Calculated properties

At the r²SCAN shifted to the HSE06 gap level, ferroelectric CsH2AsO4 shows an E_onset (direct absorption, α = 1/μm) of 6.41 eV, a calculated blueshift of the absorption onset from the bandgap of 0.35 eV, an E_onset (direct absorption, α = 10/μm) of 7.24 eV, a linear absorption coefficient (direct transitions, 589 nm) of 0.00 per μm and a η_max of an ideal 0.5 μm thick solar cell (direct transitions only) of 0.0 %.
At the r²SCAN+rVV10 shifted to the HSE06 gap level, C10H13ClO2 [P21] shows an E_onset (direct absorption, α = 1/μm) of 4.70 eV, a calculated blueshift of the absorption onset from the bandgap of 0.01 eV, an E_onset (direct absorption, α = 10/μm) of 4.72 eV, a linear absorption coefficient (direct transitions, 589 nm) of 0.00 per μm and a η_max of an ideal 0.5 μm thick solar cell (direct transitions only) of 0.0 %.
At the r²SCAN shifted to the HSE06 gap level, Cs4Rb2Zn2O5 [#8] shows an E_onset (direct absorption, α = 1/μm) of 3.23 eV, a calculated blueshift of the absorption onset from the bandgap of 0.17 eV, an E_onset (direct absorption, α = 10/μm) of 3.85 eV, a linear absorption coefficient (direct transitions, 589 nm) of 0.00 per μm and a η_max of an ideal 0.5 μm thick solar cell (direct transitions only) of 2.5 %.
According to r²SCAN shifted to the HSE06 gap, Cs3GaGe2O7 [#15] has an E_onset (direct absorption, α = 1/μm) of 5.30 eV, a calculated blueshift of the absorption onset from the bandgap of 0.32 eV, an E_onset (direct absorption, α = 10/μm) of 6.28 eV, a linear absorption coefficient (direct transitions, 589 nm) of 0.00 per μm and a η_max of an ideal 0.5 μm thick solar cell (direct transitions only) of 0.0 %.
According to r²SCAN+U shifted to the HSE06 gap, SrSnVO5 [#15] has an E_onset (direct absorption, α = 1/μm) of 2.86 eV, a calculated blueshift of the absorption onset from the bandgap of 0.08 eV, an E_onset (direct absorption, α = 10/μm) of 3.59 eV, a linear absorption coefficient (direct transitions, 589 nm) of 0.00 per μm and a η_max of an ideal 0.5 μm thick solar cell (direct transitions only) of 4.5 %.
According to r²SCAN shifted to the HSE06 gap, SrLaAuO3 [Cmcm] has an E_onset (direct absorption, α = 1/μm) of 3.61 eV, a calculated blueshift of the absorption onset from the bandgap of 0.25 eV, an E_onset (direct absorption, α = 10/μm) of 4.51 eV, a linear absorption coefficient (direct transitions, 589 nm) of 0.00 per μm and a η_max of an ideal 0.5 μm thick solar cell (direct transitions only) of 0.8 %.
At the r²SCAN+rVV10 shifted to the HSE06 gap level, Sr2CaPbBr8 [#10] shows an E_onset (direct absorption, α = 1/μm) of 4.84 eV, a calculated blueshift of the absorption onset from the bandgap of 0.26 eV, an E_onset (direct absorption, α = 10/μm) of 4.96 eV, a linear absorption coefficient (direct transitions, 589 nm) of 0.00 per μm and a η_max of an ideal 0.5 μm thick solar cell (direct transitions only) of 0.0 %.
At the r²SCAN+rVV10 shifted to the HSE06 gap level, C6H10O [#19] shows an E_onset (direct absorption, α = 1/μm) of 5.53 eV, a calculated blueshift of the absorption onset from the bandgap of 0.13 eV, an E_onset (direct absorption, α = 10/μm) of 7.60 eV, a linear absorption coefficient (direct transitions, 589 nm) of 0.00 per μm and a η_max of an ideal 0.5 μm thick solar cell (direct transitions only) of 0.0 %.
At the r²SCAN shifted to the HSE06 gap level, KPb2P5O15 [#7] shows an E_onset (direct absorption, α = 1/μm) of 6.02 eV, a calculated blueshift of the absorption onset from the bandgap of 0.24 eV, an E_onset (direct absorption, α = 10/μm) of 6.37 eV, a linear absorption coefficient (direct transitions, 589 nm) of 0.00 per μm and a η_max of an ideal 0.5 μm thick solar cell (direct transitions only) of 0.0 %.
According to r²SCAN+rVV10 shifted to the HSE06 gap, C16H20N8O8Zn [#2] has an E_onset (direct absorption, α = 1/μm) of 4.04 eV, a calculated blueshift of the absorption onset from the bandgap of 0.14 eV, an E_onset (direct absorption, α = 10/μm) of 4.12 eV, a linear absorption coefficient (direct transitions, 589 nm) of 0.00 per μm and a η_max of an ideal 0.5 μm thick solar cell (direct transitions only) of 0.0 %.
According to r²SCAN+rVV10 shifted to the HSE06 gap, K3CeBi2S6 [#12] has an E_onset (direct absorption, α = 1/μm) of 4.95 eV, a calculated blueshift of the absorption onset from the bandgap of 1.95 eV, an E_onset (direct absorption, α = 10/μm) of 5.12 eV, a linear absorption coefficient (direct transitions, 589 nm) of 0.00 per μm and a η_max of an ideal 0.5 μm thick solar cell (direct transitions only) of 1.2 %.
According to r²SCAN shifted to the HSE06 gap, Rb3Ba2NpO6 [C2/m] has an E_onset (direct absorption, α = 1/μm) of 3.04 eV, a calculated blueshift of the absorption onset from the bandgap of 0.12 eV, an E_onset (direct absorption, α = 10/μm) of 5.28 eV, a linear absorption coefficient (direct transitions, 589 nm) of 0.00 per μm and a η_max of an ideal 0.5 μm thick solar cell (direct transitions only) of 2.5 %.
According to r²SCAN shifted to the HSE06 gap, TlPuO4 [P21/c] has an E_onset (direct absorption, α = 1/μm) of 3.01 eV, a calculated blueshift of the absorption onset from the bandgap of 0.08 eV, an E_onset (direct absorption, α = 10/μm) of 3.25 eV, a linear absorption coefficient (direct transitions, 589 nm) of 0.00 per μm and a η_max of an ideal 0.5 μm thick solar cell (direct transitions only) of 4.3 %.
At the r²SCAN+U shifted to the HSE06 gap level, FrNiFeF6 [#74] shows an E_onset (direct absorption, α = 1/μm) of 4.21 eV, a calculated blueshift of the absorption onset from the bandgap of 0.81 eV, an E_onset (direct absorption, α = 10/μm) of 5.85 eV, a linear absorption coefficient (direct transitions, 589 nm) of 0.00 per μm and a η_max of an ideal 0.5 μm thick solar cell (direct transitions only) of 0.5 %.
At the r²SCAN+rVV10 shifted to the HSE06 gap level, InSbBr6 [#5] shows an E_onset (direct absorption, α = 1/μm) of 3.35 eV, a calculated blueshift of the absorption onset from the bandgap of 0.40 eV, an E_onset (direct absorption, α = 10/μm) of 3.39 eV, a linear absorption coefficient (direct transitions, 589 nm) of 0.00 per μm and a η_max of an ideal 0.5 μm thick solar cell (direct transitions only) of 1.4 %.
At the r²SCAN+U shifted to the HSE06 gap level, CaCr3O(PO4)3 [#11] shows an E_onset (direct absorption, α = 1/μm) of 3.16 eV, a calculated blueshift of the absorption onset from the bandgap of 0.19 eV, an E_onset (direct absorption, α = 10/μm) of 5.45 eV, a linear absorption coefficient (direct transitions, 589 nm) of 0.00 per μm and a η_max of an ideal 0.5 μm thick solar cell (direct transitions only) of 2.4 %.